{"compound": "amorphous InGaZnO4 of low density (5.24 g/cm³)", "system": "Ga atom (bonded to 4 O; 3.73 Å from the defect) at interstitial H (charge -1; as a hydroxyl; nearest metals Ga at 2.5 Å, Zn at 2.5 Å, In at 2.7 Å, Zn at 3.0 Å and In at 3.1 Å)", "method": "r2SCAN meta-GGA", "remark": "not checked against measurements; a learned potential made the glass; it may ionize in a larger cell; metals trap two of the electrons, and in HSE06 such forms are almost never as stable as charge +1; includes a lasting rearrangement of the glass; without the cell's charged background, about 0.2 eV higher per unit of positive charge; with the core hole its sign may differ", "initial-state Ga 1s core-level binding energy shift relative to the Ga average in the defect-free film [eV]": -0.14, "initial-state chemical shift of the Ga 1s XPS binding energy from the same atom's defect-free value [eV]": -0.05}